First-principles data

Within HSE06 hybrid DFT, the wurtzite polymorph of ZnO with S substituting for 4.17 of every 100 anions (monodomain state, Zn₄₈O₄₆S₂ cell at its equilibrium lattice parameters) (remark: the same calculation in r2SCAN+rVV10 missed its lab check) is found to have a piezo coefficient d33 of 9.6 pm/V, a piezo coefficient d31 of -4.7 pm/V, a piezo coefficient d15 of -10.0 pm/V and a d33,f piezo coefficient of a clamped thin film (c-axis direction) of 5.27 pm/V.
Within DFT (PBEsol), Pca2₁ ZrO₂ with Sr on 3.12% and Ta on 6.25% of the cation sites (σ = 0, Zr₂₉Ta₂SrO₆₄ SQS (one configuration), monodomain, direction 1 = longest axis, direction 3 = +P defined from the fluorite structure) (remark: not checked against measurements) is found to have a piezo coefficient d33 of -2.5 pm/V, a piezo coefficient d31 of -3.0 pm/V, a piezo coefficient d32 of -2.8 pm/V, a piezo coefficient d15 of -2.9 pm/V, a piezo coefficient d24 of 10.4 pm/V and a d33,f piezo coefficient of a clamped thin film (c-axis direction) of -4.43 pm/V.
Within r2SCAN meta-GGA, Pca2₁ HfO₂ with 6.25% Y on cation sites, compensated by vacancies on 1.56% of O sites (σ = 0, Hf₃₀Y₂O₆₃ SQS (one configuration), monodomain, direction 1 = longest axis, direction 3 = +P defined from the fluorite structure) (remark: not checked against measurements) is found to have a piezo coefficient d33 of -1.6 pm/V, a piezo coefficient d31 of -3.2 pm/V, a piezo coefficient d32 of -1.9 pm/V, a piezo coefficient d15 of -3.2 pm/V, a piezo coefficient d24 of 6.6 pm/V and a d33,f piezo coefficient of a clamped thin film (c-axis direction) of -3.09 pm/V.
Pca2₁ HfO₂ with Sc on 12.5% and Ta on 12.5% of the cation sites (σ = 0, Hf₂₄Sc₄Ta₄O₆₄ SQS (one configuration), monodomain, direction 1 = longest axis, direction 3 = +P defined from the fluorite structure) was studied in DFT-LDA (remark: not checked against measurements), where its piezo coefficient d33 equals -2.4 pm/V, its piezo coefficient d31 equals -2.1 pm/V, its piezo coefficient d32 equals -1.8 pm/V, its piezo coefficient d15 equals -2.3 pm/V, its piezo coefficient d24 equals 7.5 pm/V and its d33,f piezo coefficient of a clamped thin film (c-axis direction) equals -3.66 pm/V.
Pca2₁ HfO₂ with Lu on 3.12% and Nb on 3.12% of the cation sites (σ = 0, Hf₃₀LuNbO₆₄ SQS (one configuration), monodomain, direction 1 = longest axis, direction 3 = +P defined from the fluorite structure) was studied in r2SCAN meta-GGA (remark: not checked against measurements), where its piezo coefficient d33 equals -1.5 pm/V, its piezo coefficient d31 equals -4.2 pm/V, its piezo coefficient d32 equals -1.7 pm/V, its piezo coefficient d15 equals -3.4 pm/V, its piezo coefficient d24 equals 6.9 pm/V and its d33,f piezo coefficient of a clamped thin film (c-axis direction) equals -3.18 pm/V.
Li/Ta co-substituted wurtzite AlN with cation-site fractions of 4.17% Li and 4.17% Ta (zero stress, one Al₄₄Li₂Ta₂N₄₈ special quasirandom structure (SQS), single-domain) was studied in r2SCAN meta-GGA (remark: the same calculation in r2SCAN+rVV10 missed its lab check), where its piezo coefficient d33 equals 6.9 pm/V, its piezo coefficient d31 equals -2.6 pm/V, its piezo coefficient d15 equals -2.4 pm/V and its d33,f piezo coefficient of a clamped thin film (c-axis direction) equals 5.17 pm/V.
Within r2SCAN meta-GGA, Mg/Hf co-substituted wurtzite GaN with cation-site fractions of 4.17% Mg and 4.17% Hf (zero stress, one Ga₄₄Mg₂Hf₂N₄₈ special quasirandom structure (SQS), single-domain) (remark: the same calculation in r2SCAN+rVV10 missed its lab check) is found to have a piezo coefficient d33 of 3.3 pm/V, a piezo coefficient d31 of -1.6 pm/V, a piezo coefficient d15 of -3.0 pm/V and a d33,f piezo coefficient of a clamped thin film (c-axis direction) of 2.41 pm/V.
wurtzite AlN with Zn on 16.7% of the cation sites and Ge on 16.7% of the cation sites (stress-free, one quasi-random Al32Zn8Ge8N48 cell, single domain) was studied in r2SCAN+rVV10 (remark: this method missed its lab check), where its piezo coefficient d33 equals 3.9 pm/V, its piezo coefficient d31 equals -1.8 pm/V, its piezo coefficient d15 equals -3.1 pm/V and its d33,f piezo coefficient of a clamped thin film (c-axis direction) equals 2.92 pm/V.
Within DFT (PBEsol), Mg/Zr co-substituted wurtzite Al₀.₇₅Sc₀.₂₅N with cation-site fractions of 8.33% Mg and 8.33% Zr (zero stress, one Al₂₈Sc₁₂Zr₄Mg₄N₄₈ special quasirandom structure (SQS), single-domain) (remark: the same calculation in r2SCAN+rVV10 missed its lab check) is found to have a piezo coefficient d33 of 44.1 pm/V, a piezo coefficient d31 of -15.6 pm/V, a piezo coefficient d15 of -2.7 pm/V and a d33,f piezo coefficient of a clamped thin film (c-axis direction) of 18.74 pm/V.
Within r2SCAN meta-GGA, calcium-doped wurtzite ZnO (16.7% of cation sites) (zero stress, one Zn₄₀Ca₈O₄₈ special quasirandom structure (SQS), single-domain) (remark: the same calculation in r2SCAN+rVV10 missed its lab check) is found to have a piezo coefficient d33 of 24.3 pm/V, a piezo coefficient d31 of -10.7 pm/V, a piezo coefficient d15 of -12.5 pm/V and a d33,f piezo coefficient of a clamped thin film (c-axis direction) of 9.94 pm/V.
Within HSE06 hybrid DFT, polar orthorhombic (Pca21) HfO2 with Ce on 37.5% of the cation sites (stress-free, one quasi-random Hf20Ce12O64 cell, single domain, axis 1 the long one and 3 along the polarization as counted from fluorite) (remark: not checked against measurements; the polar phase is strongly distorted; functionals disagree widely) is found to have a piezo coefficient d33 of 0.1 pm/V and a d33,f piezo coefficient of a clamped thin film (c-axis direction) of 0.30 pm/V.
Within DFT-LDA, Pca2₁ HfO₂ with 18.8% Sc on cation sites, compensated by vacancies on 4.69% of O sites (σ = 0, Hf₂₆Sc₆O₆₁ SQS (one configuration), monodomain, direction 1 = longest axis, direction 3 = +P defined from the fluorite structure) (remark: not checked against measurements; the polar phase is strongly distorted; a more distorted form of the stress-free polar phase is lower; functionals disagree widely) is found to have a piezo coefficient d33 of 2.2 pm/V and a d33,f piezo coefficient of a clamped thin film (c-axis direction) of 4.83 pm/V.
Within r2SCAN meta-GGA, polar orthorhombic (Pca21) HfO₂ with Al on 12.5% of the cation sites and compensating vacancies on 3.12% of the O sites, with the dopants filling adjacent cation planes in turn, normal to the polar phase's b axis (no applied stress, Hf₂₈Al₄O₆₂ model cell, single-domain crystal, axis convention: 1 the longest axis, 3 parallel to P on the fluorite-referenced branch) (remark: not checked against measurements) is found to have a piezo coefficient d33 of -2.5 pm/V, a piezo coefficient d31 of -3.6 pm/V, a piezo coefficient d32 of -1.3 pm/V, a piezo coefficient d15 of -6.5 pm/V, a piezo coefficient d24 of 4.8 pm/V and a d33,f piezo coefficient of a clamped thin film (c-axis direction) of -3.97 pm/V.
Within DFT (PBEsol), Ca/Zr co-substituted wurtzite AlN with cation-site fractions of 25% Ca and 25% Zr (zero stress, one Al₂₄Ca₁₂Zr₁₂N₄₈ special quasirandom structure (SQS), single-domain) (remark: the same calculation in r2SCAN+rVV10 missed its lab check) is found to have a piezo coefficient d33 of 52.9 pm/V, a piezo coefficient d31 of -17.7 pm/V, a piezo coefficient d15 of -4.1 pm/V and a d33,f piezo coefficient of a clamped thin film (c-axis direction) of 23.91 pm/V.
wurtzite Al0.75Sc0.25N with B on 2.08% of the cation sites (stress-free, one quasi-random Al35Sc12BN48 cell, single domain) was studied in r2SCAN meta-GGA (remark: the same calculation in r2SCAN+rVV10 missed its lab check), where its piezo coefficient d33 equals 14.0 pm/V, its piezo coefficient d31 equals -5.2 pm/V, its piezo coefficient d15 equals -2.0 pm/V and its d33,f piezo coefficient of a clamped thin film (c-axis direction) equals 8.74 pm/V.
Within DFT-LDA, polar o-HfO₂ co-doped with cation-site Y (12.5%) and anion-site F (6.25%) (σ = 0, Hf₂₈Y₄O₆₀F₄ SQS (one configuration), monodomain, direction 1 = longest axis, direction 3 = +P defined from the fluorite structure) (remark: not checked against measurements) is found to have a piezo coefficient d33 of -2.4 pm/V, a piezo coefficient d31 of -0.6 pm/V, a piezo coefficient d32 of -1.7 pm/V, a piezo coefficient d15 of -0.7 pm/V, a piezo coefficient d24 of 7.8 pm/V and a d33,f piezo coefficient of a clamped thin film (c-axis direction) of -3.22 pm/V.